Calculated properties

Au2CuIn (P4/mmm) by PET-MAD-S 1.6 (machine-learned potential) => average volume per atom 17.0 Å³ per atom
TaNb3C2N2 (C2/m), +3% biaxial strain in the (100) plane by AM05 => D(E) averaged from about 0.2 eV below to about 0.2 eV above E<sub>F</sub> 0.369 states/eV per atom, strain energy E<sub>s</sub> 31.93 meV atom⁻¹, mean in-plane stress σ<sub>∥</sub> (positive = tensile) 15.30 GPa
trigonal In<sub>3</sub>GaSe<sub>3</sub>S (P3m1), 4 GPa by PBEsol+D3 => reciprocal of the direction-averaged inverse hole effective mass 0.240 m_0
rhombohedral Be<sub>2</sub>BVO<sub>6</sub> (R3) by PBEsol => formation enthalpy -2.39 eV atom⁻¹